Calculated properties

With PBEsol on HSE06 geometries, we obtain for a Ru dopant on an In site in c-In$_{2}$O$_{3}$ (charge +1, spin 1, on the In site with 6 O at a mean 2.18 Å, about Ci symmetry, nucleus: In with 6 O at 2.12 to 2.22 Å, 3.83 Å from the atom with the most spin, mean of 2 alike) (remark: the isotropic part lacks core polarization) an A$_{iso}$(¹¹⁵In) of 8.61 MHz and an axial hyperfine parameter b for indium-115 (with A∥ = a + 2b) of 0.53 MHz.